{"formula": "Ag₂AsSe₃(0 1 0)", "sg": "Imm2", "case": "12.0 Å slab", "xc": "r²SCAN", "density of states within about 0.2 eV of the Fermi energy [states/eV per atom]": 0.397}
{"formula": "Hf6ZnSn2", "sg": "P-62m", "case": "(10-10) surface, 13.2 Å film", "xc": "HISS", "density of states within about 0.2 eV of the Fermi energy [states/eV per atom]": 0.649}